Task: estimate the LDA result for N-site C in spinel Ge3N4 (substitution level 1/16) (remark: doubtful).
Answer: total magnetization of the cell 0.495 μ_B and highest spin magnetic moment among all atomic sites 0.106 μ_B

Task: estimate the PBEsol result for tetragonal BNbS4 (I41/amd).
Answer: theoretical density 3.769 g cm⁻³, average nearest-neighbor distance ⟨dNN⟩ 2.009 Å, lattice constant a 7.705 Å, c 6.885 Å and avg. NN distance (S) 1.911 Å

Task: estimate the HSE06@PBE result for the (001) face of wulfenite (PbMoO4) (I41/a) (film 12.3 angstroms in thickness).
Answer: IP 8.10 eV

Task: estimate the PBE result for the (100) tetragonal Ni2MnGa surface (I4/mmm) (film 5.7 angstroms in thickness).
Answer: DOS within ~0.2 eV of EF 0.663 states/eV per atom, spin polarization P close to the Fermi level -31.79 % and highest spin magnetic moment among all atomic sites 3.785 μ_B

Task: estimate the PET-OMat-S (machine-learned potential) result for a neutral Ce monovacancy in trigonal CeAgZnAs2 (P3m1) (30-atom supercell, referenced to the pure elements).
Answer: formation enthalpy 2.82 eV

Q: What does PBEsol give for orthorhombic ordered Sc0.625In0.375N (Cmm2) (remark: doubtful)?
A: The orientationally averaged effective hole mass (harmonic average) is 0.719 m₀.

Q: What does PBEsol give for cubic ordered Na2Se0.75S0.25 (Pm-3m)?
A: The formation energy from the elements is -1.04 eV atom⁻¹.

Task: estimate the HSE06 result for a neutral Sb vacancy in a sheet of BiSbSeTe2 (35-atom cell) (remark: doubtful).
Answer: IP 5.85 eV

Q: What does rSCAN give for the (110) surface of zinc-blende CdS (F-43m) (6.3 Å film) (remark: doubtful: it includes the strain energy of another functional's geometry)?
A: The surface energy per unit area is 0.48 J m⁻².

Task: estimate the PBE result for the (010) orthorhombic NbW2Mo surface (Imm2) (film 4.5 angstroms in thickness).
Answer: average nearest-neighbor distance ⟨dNN⟩ 2.644 Å, height difference between the highest and lowest nuclei in the film 2.455 Å and closest atom–atom distance 2.585 Å

Task: estimate the PET-MAD-S 1.6+D3(BJ) (machine-learned potential) result for a sheet of monoclinic BiSb3S3Te3 (Cm) (2 layers thick).
Answer: cleavage energy 0.35 J m⁻²

Task: estimate the PBE0@PBE result for monoclinic ordered SnPI0.5Br0.5 (Cm).
Answer: calculated band-gap energy 1.55 eV

Q: What does rVV10 give for the (100) tetragonal Sc3Pb surface (I4/mmm) (film 6.5 angstroms in thickness)?
A: The vacuum work function is 3.64 eV.

Task: estimate the vdW-DF2 result for cubic Ca3ZnO4 (P-43m).
Answer: volume 17.2 Å^3/atom

Q: What does PBEsol give for a neutral Mg antisite on the Ti site (site 1 of 2) in rhombohedral MgNiTi2O6 (R3) (supercell of 40 atoms) (remark: doubtful: the moment doesn't fit the electron count, so bands are partly filled on this k-mesh)?
A: The total magnetization of the cell is 4.944 μ_B and the highest spin magnetic moment among all atomic sites is 1.206 μ_B.

Q: What does HSE03 give for a neutral In-on-Sc antisite (site 1 of 2) in YScInN3 (P3m1) (36-atom cell)?
A: The calculated largest energy gap near the Fermi level is 2.064 eV and the calculated occupied-unoccupied gap is 2.064 eV.

Task: estimate the PBEsol result for a sheet of ReWS4.
Answer: lattice constant a 3.092 Å, b-axis lattice constant 5.457 Å, average nearest-neighbor distance ⟨dNN⟩ 2.382 Å, height difference Δz between the highest and lowest atoms 3.296 Å and average distance d_avg from Re to the 6 nearest atoms 2.388 Å

Task: estimate the PBEsol result for triclinic InGaAl10N6P6 (P1).
Answer: average distance d_avg from In to the 4 nearest atoms 2.314 Å

Task: estimate the PBE result for a sheet of Ge2PBr.
Answer: lattice constant a 3.780 Å, b-axis lattice constant 4.611 Å and height difference Δz between the highest and lowest atoms 8.652 Å

Task: estimate the PBEsol result for the (110) tetragonal TiVMnCo surface (P4mm) (film 4.1 angstroms in thickness) (remark: doubtful: it includes the strain energy of another functional's geometry).
Answer: surface energy per unit area 2.71 J m⁻²

Q: What does PBE give for cubic Hf2RuNi (Fm-3m)?
A: The DOS within ~0.2 eV of EF is 0.780 states/eV per atom, the average vF is 3.894 10⁵ m/s, the shear modulus (VRH average) is 50.54 GPa, the Young's modulus (Voigt–Reuss–Hill average) is 138.1 GPa, the single-crystal elastic constant C11 is 216.5 GPa and the single-crystal elastic constant C12 is 150.0 GPa.

Q: What does PBEsol give for orthorhombic Na2Se2S (Cmc21)?
A: The formation energy from the elements is -0.64 eV atom⁻¹.

Q: What does PBEsol give for the (010) orthorhombic InBr surface (Cmcm) (film 6.0 angstroms in thickness)?
A: The electron affinity χ is 2.68 eV.

Task: estimate the SevenNet-0 (machine-learned potential) result for the (10-10) hexagonal MoP surface (P63/mmc) (film 8.3 angstroms in thickness).
Answer: surface energy per unit area 1.24 J m⁻²